DFT results

According to PBE+D3(BJ), substitutional In on the Sn site in SnZrS2Se2 (No. 156) (on 1 of 4 sublattice sites) (remark: doubtful) has a calculated widest gap near the Fermi level of 0.343 eV.
According to DFT (LDA), N substituting for O (site 4 of 6) in SbTiNbO6 (P-1) (4.17% N) (remark: doubtful) has a calculated widest gap near the Fermi level of 1.738 eV.